We ran GGA-PBE on GaCrS2 in R-3m and found that its density is 4.19 g/cm³, its energy above competing phases is 148 meV/atom, its cohesive energy is 3.71 eV/atom and its states at Fermi level is 0.22 per eV per atom.
When Na2Sr2NCl3 in R-3m, No. 166 is calculated with HSE, the theoretical band gap is 2.8 eV.
We ran r2SCAN+rVV10 on NaPt3Pb2 in P63/mmc, No. 194 and found that its volume is 22 Å³ per atom.
When calcite LuBO3 in R-3c, No. 167 is calculated with r2SCAN+U, the net magnetic moment is 0.0 μB per atom.
We ran r²SCAN on CuGe4P3 in Amm2, No. 38 and found that its theoretical band gap is 0.0 eV.
When Pd2Se3S in P21 (start: HSE06) is calculated with G₀W₀@HSE06, the least direct gap by G0W0 from HSE06 is 1.47 eV and the excess of the least direct gap over the band gap by G0W0 from HSE06 is 0.63 eV.
When TlSnSbSe3 in P63, No. 173 is calculated with r²SCAN, the electronic permittivity by r2SCAN is 11.66.
When NaCd2InS4 in Cm, No. 8 is calculated with r2SCAN+rVV10, the formation energy is -0.9 eV per atom.
When NaTl2BiF6 in C2/m, No. 12 is calculated with r2SCAN+rVV10, the volume is 17 Å³ per atom.
We ran r2SCAN+rVV10 on PbO in Ibam, No. 72 and found that its bulk modulus is 29 GPa. In the lab, PbO (phase not stated) shows a bulk modulus of 23.1 GPa.
When MgCo4P in R3m, No. 160 is calculated with r²SCAN, the formation energy is -0.1 eV per atom.
We ran r²SCAN on La2GdAu3In3 in Amm2, No. 38 and found that its volume is 25 Å³ per atom.